Calculated properties

compound & space group & theory & remark & ΔH$_{mix}$ relative to BiSeI (Pnma) and BiSeCl (Pnma) [meV atom⁻¹] \\
\hline
ordered BiSeI$_{0.25}$Cl$_{0.75}$ & Pm, monoclinic & WC & doubtful: it includes the strain energy of another functional's geometry & 11.72 \\